Calculated properties

| Formula | Symmetry | Method | Remark | Electron effective mass m* [m_e] |
|---|---|---|---|---|
| Cs4Mg2Cd2SbAs3 | Fmm2, orthorhombic | DFT-r2SCAN | - | 0.20 |
| Sr3SeTe2 | P-3m1, trigonal | DFT-r2SCAN | doubtful | 0.37 |